formula, symmetry, functional, static index of refraction (electronic only), high-frequency relative permittivity, RI at 589 nm, birefringence Δn at long wavelengths, birefringence at 589 nm, optical absorption edge at 1 μm⁻¹ (direct transitions only) [eV]
YP5, P21/m, r2SCAN shifted to the HSE06 gap, 3.29, 10.8, 3.71, 0.154, 0.419, 1.38
monoclinic Rb₂PmSmTe₄, P2/m, r2SCAN+rVV10 shifted to the HSE06 gap, 2.49, 6.21, 2.83, 0.169, 0.325, 2.66